First-principles data

Within GFN1-xTB (tight binding), WNbS4 (P-6m2, hexagonal) is found to have a volume of 16.8 Å³/atom.

Within DFT-PBE, TiHfSi4 (Amm2, orthorhombic) (strained +3.6% in shear between [010] and [100]) is found to have a mean distance to the nearest neighbour of 2.507 Å, a shortest distance from Ti to its first shell of neighbours of 2.570 Å and a longest distance from Ti to its first shell of neighbours of 2.802 Å.

Within rev-vdW-DF2, Cu2SSe (P3m1, trigonal) (uniaxial strain ∥ [11-20]: -1.5%) is found to have a lattice constant a of 3.887 Å, a lattice constant c of 17.02 Å, a density of 5.393 g/cm³, a mean distance to the nearest neighbour of 2.288 Å, a shortest distance from Se to its first shell of neighbours of 2.277 Å and a longest distance from Se to its first shell of neighbours of 2.412 Å.

Within revTPSS, BaCaVO4 (I4mm) (remark: doubtful: it includes the strain energy of another functional's geometry) is found to have a formation energy of -2.72 eV/atom.

PbSn2Si5 (Cmm2, orthorhombic) was studied in PET-OMAD-S (machine-learned potential), where its lowest optical phonon at the zone centre (negative if imaginary) equals 42.65 cm⁻¹.

Ti3ZrSr4O12 (Pmmm, orthorhombic) (under biaxial strain of +1% in the (010) plane, other dimensions fixed) was studied in MS2, where its calculated band gap equals 2.35 eV.

Within PET-OMat-S (machine-learned potential), Al2AgTi (P4/mmm, tetragonal) is found to have a volume of 16.3 Å³/atom.

Ti3Zr2N5 (R-3m, rhombohedral) (under 4.5 GPa pressure) was studied in DFT-PBE, where its density of states within about 0.2 eV of the Fermi level equals 0.385 states/eV per atom.